[vdW-DF3-opt1] ordered InTe0.25Se0.5S0.25 (space group Cm, No. 8), -1.5% biaxial strain in the (100) plane: theoretical bandgap = 0.57 eV
[HSE] Bi2O2S (space group P-3m1), -2% biaxial strain in the (0001) plane: theoretical bandgap = 2.36 eV